L21 AlCu2Sc, relaxed using the r2SCAN functional; HSE06 + Boltzmann transport with a constant mean free path (remark: the same calculation in r2SCAN missed its lab check); ordinary Hall coefficient for ω_cτ ≪ 1 at 295 K (R_H < 0 for electrons): 2.93 ×10⁻¹⁰ m³/C
Ga-doped wurtzite Al0.67Sc0.33N with Ga on 16.7% of cation sites, (0001) layer biaxially strained by +1%, one quasi-random Al24Sc16Ga8N48 structure, one polar domain; PBEsol (remark: not checked against measurements); e33: 2.84 C m⁻²; e31: -0.71 C m⁻²; e15: -0.20 C m⁻²; e31,f: -2.79 C m⁻²
β-Si3N4(0001) with surface densities of 6.0 NH2/nm² and 6.0 NH/nm², etch step (*N)SiF3 + PF5(g) → *N(PF4) + SiF4(g) (PF5 breaking the last Si-N back bond; once the site has reacted with 2 HF; the site also has a dative bond), 1.50 nm² surface cell; r2SCAN+rVV10 (remark: this method missed its lab check on barriers; a higher saddle may lie on the way; other bonds change too; the by-product is still bonded; the reference surface relaxed to a lower form); E_a,rev (from the adsorbed products): 1.29 eV
uncovered (0001) face of cobalt, C atom (in CH3; bonded to 3 H, and to 3 Co of the surface) of reacted SiMe3Cl (split into C2H6Si (on Co), CH3 (on Co) and Cl (on Co)), surface concentration Γ = 1.19 nm⁻²; r2SCAN on r2SCAN+rVV10 geometries (remark: other products may be lower); net Bader charge of the carbon atom in the ground state: -0.48 e; net Bader charge of the core-ionized carbon atom, core-hole charge included: -1.24 e; core-hole-induced increase in the adsorbate's Bader electron count (overestimates CT): 0.68
SiMe3Cl adsorbed on Ru(0001), with a quarter layer of O in hcp hollows (2×2), coverage 0.99 per nm², intact; rev-vdW-DF2 (remark: not checked against measurements; at best metastable, as a reacted form is lower in r2SCAN+rVV10); E_ads (negative for stable adsorption): -0.83 eV
amorphous SiO2 with 4.1×10¹⁴ OH/cm², reaction O-H* + Ru(EtCp)2 → O-Ru(EtCp)* + EtCpH (Ru(EtCp)2 = bis(ethylcyclopentadienyl)ruthenium) at a full inhibitor layer of acetic acid (bound by AcOH + OH* → C2H3O2* + H2O; 3.4 per nm²), at a gas pressure of 10 Pa, in a 1.45 nm² simulation cell; transition-state theory on rev-vdW-DF2//r2SCAN+rVV10 (remark: not checked against measurements; one patch of a glass that a learned potential made; the slab has a lower form; with estimated vibrations); log10 of the site-normalised net rate (s⁻¹) at 150 °C, parallel reactions not considered: -28.6; log10 of the site-normalised net rate (s⁻¹) at 250 °C, parallel reactions not considered: -23.8; log10 of the site-normalised net rate (s⁻¹) at 350 °C, parallel reactions not considered: -20.5
dissociative electron ionisation of an isolated GaH2(AsH3) molecule into GaH2⁺, neutral AsH3 and 2 outgoing electrons; r2SCAN-D4//ωB97X-D3(BJ) (remark: not checked against measurements); 0 K thermochemical threshold energy: 7.60 eV
reaction Mo(PhMe)* + O* → Mo(cyclo[C(CH2)CHCHCHCHCH])* + OH* on Mo(110); harmonic transition-state theory on RPBE//rev-vdW-DF2 (remark: the barrier may be far too high, as the path may not begin at the reactant's lowest pose); log10 of the forward rate constant in site⁻¹ s⁻¹ at 200 °C and unit coverages: -6.7; log10 of the forward rate constant in site⁻¹ s⁻¹ at 300 °C and unit coverages: -3.3; log10 of the forward rate constant in site⁻¹ s⁻¹ at 400 °C and unit coverages: -0.9; common logarithm of the rate constant of the back reaction in s⁻¹ per site, at 300 °C and unit coverages: 1.6